Computed values

With r²SCAN and HSE06, we obtain for potassium octafluororhenate(VI) (K2ReF8) (Pnma) a strongest infrared line wavenumber of 571 cm^-1, an IR intensity of the most intense mode of 412 km/mol, a sum of infrared (IR) band intensities of 1894 km/mol and a highest polar longitudinal optical phonon frequency of 649 cm^-1.

With DFT (r2SCAN), we obtain for MgCa4S5 (Immm) a strongest infrared line wavenumber of 219 cm^-1, an IR intensity of the most intense mode of 1121 km/mol, a sum of infrared (IR) band intensities of 4763 km/mol and a highest polar longitudinal optical phonon frequency of 367 cm^-1.

Calculations on Mn2Na2S3 (C2/c) with r²SCAN and HSE06 yield a strongest infrared line wavenumber of 285 cm^-1, an IR intensity of the most intense mode of 403 km/mol, a sum of infrared (IR) band intensities of 1598 km/mol and a highest polar longitudinal optical phonon frequency of 356 cm^-1.

With DFT (r2SCAN), we obtain for Zn2Ba2ClF7 (P2_1/m) a strongest infrared line wavenumber of 113 cm^-1, an IR intensity of the most intense mode of 284 km/mol, a sum of infrared (IR) band intensities of 2657 km/mol and a highest polar longitudinal optical phonon frequency of 503 cm^-1.

Calculations on Mg6Se5S (C2/m) with DFT (r2SCAN) yield a strongest infrared line wavenumber of 203 cm^-1, an IR intensity of the most intense mode of 1259 km/mol, a sum of infrared (IR) band intensities of 5785 km/mol and a highest polar longitudinal optical phonon frequency of 333 cm^-1.

Calculations on Y5Lu11O24 (C2) with DFT (r2SCAN) yield a strongest infrared line wavenumber of 281 cm^-1, an IR intensity of the most intense mode of 4444 km/mol, a sum of infrared (IR) band intensities of 30724 km/mol and a highest polar longitudinal optical phonon frequency of 621 cm^-1.

With r²SCAN and HSE06, we obtain for PtCu2Y2Ba3O10 (C2/m) a strongest infrared line wavenumber of 566 cm^-1, an IR intensity of the most intense mode of 1934 km/mol, a sum of infrared (IR) band intensities of 11387 km/mol and a highest polar longitudinal optical phonon frequency of 669 cm^-1.

Calculations on MnSb2Se4 (C2/m) with r²SCAN+rVV10 and PBEsol+U yield a strongest infrared line wavenumber of 108 cm^-1, an IR intensity of the most intense mode of 560 km/mol, a sum of infrared (IR) band intensities of 2956 km/mol and a highest polar longitudinal optical phonon frequency of 228 cm^-1.

With DFT (r2SCAN), we obtain for bismuth silicon oxide (Bi12SiO20) (I23) a strongest infrared line wavenumber of 316 cm^-1, an IR intensity of the most intense mode of 7453 km/mol, a sum of infrared (IR) band intensities of 34233 km/mol and a highest polar longitudinal optical phonon frequency of 848 cm^-1.

Calculations on Zn3YN3 (P6_3/mmc) with DFT (r2SCAN) yield a strongest infrared line wavenumber of 330 cm^-1, an IR intensity of the most intense mode of 4400 km/mol, a sum of infrared (IR) band intensities of 7698 km/mol and a highest polar longitudinal optical phonon frequency of 626 cm^-1.

Calculations on SnHfCa2N4 (P2/m) with DFT (r2SCAN) yield a strongest infrared line wavenumber of 291 cm^-1, an IR intensity of the most intense mode of 4124 km/mol, a sum of infrared (IR) band intensities of 12944 km/mol and a highest polar longitudinal optical phonon frequency of 619 cm^-1.

With r²SCAN+rVV10 and r²SCAN, we obtain for KAs (P2_12_12_1) a strongest infrared line wavenumber of 135 cm^-1, an IR intensity of the most intense mode of 27.9 km/mol, a sum of infrared (IR) band intensities of 152 km/mol and a highest polar longitudinal optical phonon frequency of 217 cm^-1.

With r²SCAN and HSE06, we obtain for SrRuO4 (I41/amd) a strongest infrared line wavenumber of 775 cm^-1, an IR intensity of the most intense mode of 1477 km/mol, a sum of infrared (IR) band intensities of 3186 km/mol and a highest polar longitudinal optical phonon frequency of 874 cm^-1.

Calculations on FeVP4O14 (P1) with r²SCAN+U and HSE06 yield a strongest infrared line wavenumber of 983 cm^-1, an IR intensity of the most intense mode of 3468 km/mol, a sum of infrared (IR) band intensities of 29149 km/mol and a highest polar longitudinal optical phonon frequency of 1285 cm^-1.

Calculations on schafarzikite-type MgSb2O4 with DFT (r2SCAN) yield a strongest infrared line wavenumber of 564 cm^-1, an IR intensity of the most intense mode of 1427 km/mol, a sum of infrared (IR) band intensities of 4952 km/mol and a highest polar longitudinal optical phonon frequency of 730 cm^-1.

With r²SCAN+rVV10 and r²SCAN, we obtain for AlPSe4 (C2/c) a strongest infrared line wavenumber of 359 cm^-1, an IR intensity of the most intense mode of 1220 km/mol, a sum of infrared (IR) band intensities of 1561 km/mol and a highest polar longitudinal optical phonon frequency of 481 cm^-1.

Calculations on Co3Ag2F8 (C2/m) with r²SCAN+U and HSE06 yield a strongest infrared line wavenumber of 368 cm^-1, an IR intensity of the most intense mode of 586 km/mol, a sum of infrared (IR) band intensities of 2560 km/mol and a highest polar longitudinal optical phonon frequency of 480 cm^-1.

With DFT (r2SCAN), we obtain for CuYOTe (P4/nmm) a strongest infrared line wavenumber of 349 cm^-1, an IR intensity of the most intense mode of 1493 km/mol, a sum of infrared (IR) band intensities of 2835 km/mol and a highest polar longitudinal optical phonon frequency of 547 cm^-1.

Calculations on MgZnS2 (Pna21) with DFT (r2SCAN) yield a strongest infrared line wavenumber of 294 cm^-1, an IR intensity of the most intense mode of 277 km/mol, a sum of infrared (IR) band intensities of 1326 km/mol and a highest polar longitudinal optical phonon frequency of 406 cm^-1.

With DFT (r2SCAN), we obtain for BeHgS2 (Pna2_1) a strongest infrared line wavenumber of 507 cm^-1, an IR intensity of the most intense mode of 547 km/mol, a sum of infrared (IR) band intensities of 2036 km/mol and a highest polar longitudinal optical phonon frequency of 581 cm^-1.

With DFT (r2SCAN), we obtain for ZrSi2O6 (C2/c) a strongest infrared line wavenumber of 824 cm^-1, an IR intensity of the most intense mode of 1838 km/mol, a sum of infrared (IR) band intensities of 9065 km/mol and a highest polar longitudinal optical phonon frequency of 1186 cm^-1.

With r²SCAN+rVV10 and r²SCAN, we obtain for Sn2SeS3 (Cm) a strongest infrared line wavenumber of 201 cm^-1, an IR intensity of the most intense mode of 881 km/mol, a sum of infrared (IR) band intensities of 2233 km/mol and a highest polar longitudinal optical phonon frequency of 343 cm^-1.

With r²SCAN+U+rVV10 and HSE06, we obtain for FeAs4F18 (P2_1/c) a strongest infrared line wavenumber of 510 cm^-1, an IR intensity of the most intense mode of 578 km/mol, a sum of infrared (IR) band intensities of 5069 km/mol and a highest polar longitudinal optical phonon frequency of 777 cm^-1.

Calculations on CaMg2F6 (C2/m) with DFT (r2SCAN) yield a strongest infrared line wavenumber of 449 cm^-1, an IR intensity of the most intense mode of 489 km/mol, a sum of infrared (IR) band intensities of 2359 km/mol and a highest polar longitudinal optical phonon frequency of 623 cm^-1.